Simulation summary

At the r2SCAN level, rhombohedral TcMo3V4 (R-3m) shows a G-modulus of 88 GPa and an elastic modulus of 237 GPa.
At the r2SCAN+rVV10 level, orthorhombic MgCs2Se2 (Ibam) shows a G-modulus of 5 GPa and an elastic modulus of 14 GPa.
According to r2SCAN, rhombohedral Ti2HfScN4 (R3m) has a G-modulus of 185 GPa and an elastic modulus of 450 GPa.
According to r2SCAN, cubic TcSc3Ba4O12 (Im-3m) has a G-modulus of 85 GPa and an elastic modulus of 212 GPa.
At the r2SCAN level, tetragonal WTaLiO6 (P-421m) shows a G-modulus of 72 GPa and an elastic modulus of 180 GPa.
At the r2SCAN level, monoclinic GdK3Br6 (P21/c) shows a G-modulus of 6 GPa and an elastic modulus of 15 GPa.
At the r2SCAN+rVV10 level, orthorhombic Nd4PoTe5 (Pmc21) shows a G-modulus of 28 GPa and an elastic modulus of 71 GPa.
According to r2SCAN, triclinic Sn8Zn16Si8P31H (P1) has a G-modulus of 44 GPa and an elastic modulus of 111 GPa.